Crystal, System, Theory, Remark, Result
substitutional Ta at a Si site of the coincidence interface joining Si-terminated CoSi2(111) to two graphene layers, "substitution at the most compressed Si site, coverage one solute per 1.10 nm², 3:7 surface-cell coincidence, twist 10.9°, graphene strained 0.1%/0.1%", r²SCAN+rVV10, "not checked against measurements; an idealized interface, with no sites tried inside the graphene", E_seg relative to a substitutional site in bulk CoSi2 (negative if bound) -0.29 eV
Mn substituting for Co at the Σ5 (310)[001] symmetric tilt grain boundary in fluorite CoSi2, one solute atom per 0.89 nm², DFT (PBEsol), not checked against measurements, "E_seg at the most stable segregation site, relative to a substitutional site in bulk CoSi2 (negative if bound) -1.03 eV"